{"formula": "GeSi3O8", "sg": "C2/m", "case": "(100) plane strained biaxially by +2%, remaining dimensions unchanged", "xc": "WC", "m_e* [mₑ]": 0.41}
{"formula": "orthorhombic SiS2", "sg": "Ibam", "case": "-0.75% uniaxial strain along [010]", "xc": "PBE+D3(BJ)", "m_e* [mₑ]": 0.90}
{"formula": "SnGeSi2O8", "sg": "Cmm2", "xc": "DFT (PBEsol)", "m_e* [mₑ]": 0.31}
{"formula": "LaCuS2", "sg": "P2_1/c", "case": "uniaxial [010] strain of -1%", "xc": "DFT (PBE)", "m_e* [mₑ]": 0.50}
{"formula": "GeTi2O6", "sg": "C222", "xc": "r2SCAN meta-GGA", "remark": "doubtful", "m_e* [mₑ]": 1.64}
{"formula": "strontium aluminum niobate", "sg": "P4/mmm", "xc": "DFT (PBEsol)", "remark": "doubtful", "m_e* [mₑ]": 0.40}
{"formula": "Ba3SrTe4", "sg": "Pm-3m", "xc": "r2SCAN meta-GGA", "m_e* [mₑ]": 0.38}
{"formula": "Sr2TiSnO6", "sg": "I4/m", "xc": "DFT (PBE)", "m_e* [mₑ]": 0.58}